Computed values

| Compound | Space group | System | Method | Remark | Result |
|---|---|---|---|---|---|
| InGaZnO₄ (amorphous) | - | O atom (bonded to 2 In and 2 Ga; 2.96 Å from the defect) at an O vacancy (charge 0; the missing O was bonded to 1 In, 1 Ga and 1 Zn; nearest metals Ga at 1.8 Å, In at 2.1 Å, Zn at 2.4 Å, Ga at 2.8 Å and Ga at 3.2 Å) | HSE06 on r²SCAN geometries | such values missed their lab check; a learned potential made the glass; it may ionize in a larger cell | ¹⁷O quadrupole coupling constant (C_Q) 2.41 MHz |
| a-InZnO (In:Zn = 1:1) | - | In atom (bonded to 5 O; 3.50 Å from the defect) at interstitial H (charge -1; as H on metal; nearest metals In at 1.8 Å, Zn at 1.9 Å, In at 2.5 Å, In at 2.8 Å and Zn at 2.8 Å) | HSE06 on r²SCAN geometries | such values missed their lab check, which had only other elements; a learned potential made the glass; usually not the lowest form at this charge | ¹¹⁵In NMR quadrupolar coupling parameter C_Q -288 MHz |
| orthorhombic Pbca (antipolar) Hf₀.₅Zr₀.₅O₂ doped with Si at a 6.25% cation-site fraction and made O-deficient by uncompensated vacancies on 3.12% of O sites | - | fully relaxed Hf₁₅Zr₁₅Si₂O₆₂ supercell, one special quasi-random structure | GGA-PBEsol | not checked against measurements | short lattice constant of the pseudocubic cell 5.000 Å; intermediate pseudocubic lattice parameter 5.046 Å; longest pseudocubic axis 5.208 Å |
| H₂O on clean MgO(100) | - | associative (non-dissociative) adsorption at 0.71 nm⁻² | ωB97M-V//r²SCAN+rVV10 | - | adsorbate binding energy Eb (more negative = stronger binding) -0.58 eV |
| gaseous GeMeEt | - | name: ethyl(methyl)germanium | binary-encounter-Bethe (BEB) theory on Hartree-Fock orbitals with an ωB97M-V threshold | not checked against measurements | peak electron-impact total ionization cross section (TICS) 12.6 Å²; electron energy E_max at peak ionization cross section 66 eV |
| bare Ir(111) facet | - | reaction MoO2Cl* → MoO2* + Cl* (further dissociation; following MoO2Cl2 → MoO2Cl* + Cl*; the grafted Mo is bonded to three Ir of the surface), in-plane supercell area 1.02 nm² | r²SCAN+rVV10 | - | q_Bader of the reacting Ir atom at the TS 0.16 e; q_Bader of the reacting Mo atom at the TS 1.97 e; q_Bader of the reacting Cl atom at the TS -0.43 e |
| Li | Fm-3m | averaged over orientations, single crystal with fully diffuse surfaces | r²SCAN + a Boltzmann size-effect model | - | resistivity at 295 K for a film thickness of 5 nm 18.2 uOhm cm; resistivity at 295 K for a film thickness of 10 nm 13.6 uOhm cm; resistivity at 295 K for a film thickness of 20 nm 11.1 uOhm cm; resistivity at 295 K for a film thickness of 50 nm 9.62 uOhm cm |
| amorphous In-Ga-Zn-O (In:Ga:Zn = 3:1:1) | - | In atom (bonded to 6 O; 3.94 Å from the defect) at an O vacancy holding one H (charge -1; as H on metal; the missing O was bonded to 2 In and 2 Zn; nearest metals Ga at 1.6 Å, In at 1.6 Å, Zn at 2.1 Å, Ga at 3.2 Å and Zn at 3.4 Å) | LAK on r²SCAN geometries | such values missed their lab check, which had only other elements; a learned potential made the glass; it may ionize in a larger cell; metals trap two of the electrons, and in HSE06 such forms are almost never as stable as charge +1 | ¹¹⁵In NMR quadrupolar coupling parameter C_Q -123 MHz |
| amorphous SiO₂ with 4.1 OH/nm² | - | reaction [C5H13O2Si]* + Ru(chd)(CO)3 → [C5H13O2Si]Ru(chd)(CO)2* + CO (Ru(chd)(CO)3 = tricarbonyl(1,3-cyclohexadiene)ruthenium) at a full inhibitor layer of trimethoxy(propyl)silane (bound by Si(nPr)(OMe)3 + H* → SiC5H13O2* + CH4O; 2.8 per nm²), less one molecule per cell,, at a gas pressure of 10 Pa, in a 1.45 nm² simulation cell | transition-state theory on rev-vdW-DF2//r²SCAN+rVV10 | not checked against measurements; an unconfirmed saddle; one patch of a glass that a learned potential made; the separated products may be too high; the slab has a lower form; with estimated vibrations | log10(net TOF / s⁻¹) at 150 °C, without competing reactions -17.1; log10(net TOF / s⁻¹) at 250 °C, without competing reactions -14.1; log10(net TOF / s⁻¹) at 350 °C, without competing reactions -12.1 |
| added W atom in a-Ru₇₀Ta₃₀ | - | atom relaxed after insertion at the largest voids, unweighted mean over sites | PBEsol on r²SCAN geometries | not checked against measurements; a learned potential made the glass; some hops end in hardly any well | dissolution energy at the saddle point of the lowest-barrier hop, relative to bulk W 2.32 eV |
| gas-phase ligand-exchange reaction WOCl₄ + Al(C₂H₅)₃ → WO(C₂H₅)Cl₃ + Al(C₂H₅)₂Cl | - | - | PBE0-D3(BJ)//ωB97X-D3(BJ) | not checked against measurements | Δ‡H at 298 K (singlet PES, referenced to separated reactants) -22.9 kJ mol⁻¹ |
| Ti_3 on hydroxylated α-Al₂O₃(0001) (15.3 bridging OH nm⁻²) | - | lowest-energy isomer located, incl. any surface reaction | r²SCAN+rVV10 | this method missed its lab check; it reacts with the surface, and a lower structure may well be missing | cluster binding energy per atom vs. separated adatoms on the surface (positive = bound) 3.49 eV; formation energy per metal atom (reference: bulk metal) 0.04 eV; average energy per atom needed to remove all atoms of the cluster from the surface to vacuum as free atoms 4.84 eV |